Computed values

tetragonal TbRu2B2 [I4/mmm, #139] by DFT (PBEsol) => stiffness matrix element C13 42.46 GPa, stiffness matrix element C33 131.4 GPa, stiffness matrix element C44 38.76 GPa, largest local magnetic moment (spin contribution) 5.956 μB, polycrystalline Poisson's ratio ν (Hill average) 0.183, speed of sound (longitudinal, polycrystalline) 4.158 km s⁻¹
PbSnSSe [R3m], +0.8% biaxial strain in the (0001) plane by DFT (PBEsol) => E_strain 0.809 meV atom⁻¹, mean in-plane stress σ∥ (positive = tensile) 0.620 GPa
GaBiO4 [Cmmm] by DFT (r2SCAN) (remark: without LO-TO splitting) => highest optical phonon frequency at Γ 704 cm-1
tetragonal NbNi [P4/mmm, #123] by hybrid DFT (HSE06) (remark: doubtful: it includes the strain energy of another functional's geometry) => E_f -0.08 eV atom⁻¹ [observed: NbNi (phase not stated): formation enthalpy -45.2 kJ/mol]
orthorhombic Hf2SnVO8 [Cmm2, #35] by PET-OMat-S (machine-learned potential) (remark: without LO-TO splitting) => highest optical phonon frequency at Γ 764 cm-1
trigonal NbSTe [P3m1, #156], in the unit cell of VSTe by rVV10 => lowest optical phonon frequency at Γ (imaginary shown as negative) 26.10 cm-1
triclinic TeSe3O [P1, #1], -1% (010) biaxial strain by hybrid DFT (HSE06) => theoretical band gap 2.12 eV
orthorhombic CaLaRhCo [Amm2, #38] by optB88-vdW => magnetization M 0.15 μB per atom
cubic Sr2ScRuO6 [Fm-3m, #225] by DFT (PBEsol) (remark: not the ground state) => lowest optical phonon frequency at Γ (imaginary shown as negative) -122.8 cm-1
hexagonal NbWRuC [P-6m2, #187] by hybrid DFT (HSE06) => E_f -0.21 eV atom⁻¹
orthorhombic Zr2Si3C5 [Imm2, #44] by DFT (r2SCAN) => electronic density of states near the Fermi level (within about 0.2 eV) 0.112 states/eV per atom, polycrystalline shear modulus in the Voigt-Reuss-Hill approximation 86.24 GPa, VRH-averaged elastic modulus E 216.5 GPa, polycrystalline Poisson's ratio ν (Hill average) 0.255, speed of sound (longitudinal, polycrystalline) 7.520 km s⁻¹, transverse elastic wave velocity in the polycrystal 4.312 km s⁻¹
tetragonal lanthanum vanadate [I41/a, #88], P = 1.5 GPa by DFT (r2SCAN) => static k value 17.3
orthorhombic ZrCu2Ni2Ga [Imm2, #44] by hybrid DFT (HSE06) (remark: without LO-TO splitting) => highest optical phonon frequency at Γ 359 cm-1
tetragonal platinum(II) sulfate [I-4, #82] by DFT (PBEsol) (remark: doubtful: two programs disagree under PBEsol) => electron effective mass 3.64 m_0
TaRu3 [Pm-3m] by TM => E_f -0.18 eV atom⁻¹
trigonal Ti2Ru [P-3m1, #164] by r2SCAN+rVV10 => electronic density of states near the Fermi level (within about 0.2 eV) 0.617 states/eV per atom, degree of spin polarisation around EF 6.12 %, largest local magnetic moment (spin contribution) 1.264 μB